1. BaAg2SiTeS2Se [Cm]: DFT-r2SCAN E_f -0.91 eV per atom
2. Pd5AuIn2 [I4/mmm]: DFT-PBEsol mean atomic volume 16.0 Å^3/atom
3. ordered Zr0.5Ti0.5SiO4 [C222]: DFT-PBEsol E_f -2.91 eV per atom
4. ordered Ga0.25Al0.75As [P2/m]: DFT-r2SCAN E_f -0.22 eV per atom